Calculated properties

We ran DFT-r2SCAN on MnPdPtO₆ (P3̄1c) and found that its largest spin moment within a sphere is 2.45 μB and its best other order less best altermagnet is -5.7 meV per magnetic atom.

When CrZn₂Ga (P4/mmm) is calculated with DFT-r2SCAN, the largest spin moment within a sphere is 3.25 μB.

We ran DFT-r2SCAN on NaBa3Ir2O9 (P63/mmc) and found that its largest spin moment within a sphere is 0.94 μB.

When Ba3AgNb2O9 (C2/m) is calculated with DFT-r2SCAN, the largest spin moment within a sphere is 0.47 μB.

We ran DFT-r2SCAN on Fe3Ir (P63/mmc) and found that its largest spin moment within a sphere is 2.92 μB.

When Sc₃MnSi₃ (C2/m) is calculated with DFT-r2SCAN, the largest spin moment within a sphere is 3.01 μB.

When K₃AgMn₂Cl₈ (P3̄m1) is calculated with r²SCAN+U+rVV10, the largest spin moment within a sphere is 4.26 μB.

When Sc₂ZrFe (Cmcm) is calculated with DFT-r2SCAN, the largest spin moment within a sphere is 1.98 μB.